Compound  Space group  Case  Functional  Result
Ce₂SnS₅  Pbam  -  LDA  longest distance from S to its first shell of neighbours 2.757 Å
SnWS₄  P2/m  at 3 GPa  rev-vdW-DF2  longest distance from S to its first shell of neighbours 2.631 Å; change in volume -6.545 %
AgHgAsS₃  Cc  -3% biaxial strain in the (001) plane  r²SCAN  longest distance from S to its first shell of neighbours 2.984 Å; strain normal to the (001) plane 3.826 %
paraelectric SnPS₃  -  +1.5% biaxial strain in the (001) plane  PBE  longest distance from S to its first shell of neighbours 2.052 Å; strain normal to the (001) plane -1.554 %
TiSn₃S₆Se₂  Cm  +1.2% biaxial strain in the (001) plane  PBEsol  longest distance from S to its first shell of neighbours 2.655 Å; strain normal to the (001) plane -0.605 %
SnCdSSe  Pm  +1.5% biaxial strain in the (001) plane  rev-vdW-DF2  longest distance from S to its first shell of neighbours 3.178 Å; strain normal to the (001) plane -0.772 %
orthorhombic germanium(II) sulfide  Pnma  +3% biaxial strain in the (100) plane  rev-vdW-DF2  longest distance from S to its first shell of neighbours 2.482 Å; strain normal to the (100) plane -1.521 %
Na2LiS3  Amm2  -2% biaxial strain in the (001) plane  PBEsol  longest distance from S to its first shell of neighbours 2.149 Å; strain normal to the (001) plane 1.242 %
Tl2Cu2SnS4  Ibam  -  PBEsol  longest distance from S to its first shell of neighbours 2.472 Å
ordered W₀.₂₅Mo₀.₇₅SSe  Pm  -1% biaxial strain in the (001) plane  rev-vdW-DF2  longest distance from S to its first shell of neighbours 2.417 Å; strain normal to the (001) plane 0.479 %
WMo3S8  Imm2  -  PBE+D3(BJ)  longest distance from S to its first shell of neighbours 2.406 Å
Sr₂Pb₂O₃S  Fmm2  -1.6% biaxial strain in the (001) plane  rev-vdW-DF2  longest distance from S to its first shell of neighbours 2.884 Å; strain normal to the (001) plane 2.851 %
ordered HgS₀.₅Se₀.₅  Cm  +2.4% biaxial strain in the (010) plane  PBEsol  longest distance from S to its first shell of neighbours 2.605 Å; strain normal to the (010) plane -2.635 %
ordered SnS₀.₅Te₀.₅  Pm  -1.5% biaxial strain in the (010) plane  PBEsol  longest distance from S to its first shell of neighbours 2.748 Å; strain normal to the (010) plane 0.926 %
ordered Hg₀.₂₅Zn₀.₇₅S₀.₇₅Te₀.₂₅  Cm  -1.5% uniaxial strain along [001]  PBEsol  longest distance from S to its first shell of neighbours 2.550 Å; mean transverse strain 0.440 %
ordered GeS₀.₂₅Te₀.₇₅  Pm  +2% uniaxial strain along [001]  rev-vdW-DF2  longest distance from S to its first shell of neighbours 2.585 Å; mean transverse strain -0.105 %